Simulation summary

## Ca4 O5 Sr1 in C2/m, #12, Mn replacing Ca, 4i site at (0.4, 0, 0.6)
HSE06 results
double donor level (+/2+) above E_v: 1.13 eV
double donor level (+/2+) below E_c: 4.03 eV
donor level (0/+) above E_v: 1.98 eV
donor level (0/+) below E_c: 3.18 eV

## Ca2MgWO6 in P21/c, Mg on W's site
r²SCAN with HSE06 band edges results
remark: further charges may be stable
PL band width W(300 K) for electron capture by the -1 state: 0.52 eV

## alpha-Al2O3 in R-3c, C on O's site next to C on O's site
HSE06 results
remark: C_O–C_O(-4) may not be converged; a level of C_O–C_O may be missing
transition level (4−/2−) above E_v: 6.08 eV
transition level (4−/2−) below E_c: 2.03 eV

## B10 H4 K4 O19 in C2/c, #15, Pm replacing K, 8f site at (0.22, 0.39, 0.35), most favorable growth conditions for the defect
r²SCAN with HSE06 band edges results
energy of formation for net charge +2 with the electron chemical potential at the VBM: -3.26 eV
energy of formation for net charge +1 with the electron chemical potential at the VBM: 0.78 eV
energy of formation for net charge 0 with the electron chemical potential at the VBM: 5.93 eV
energy of formation for net charge -1 with the electron chemical potential at the VBM: 11.66 eV
energy of formation for net charge -2 with the electron chemical potential at the VBM: 17.98 eV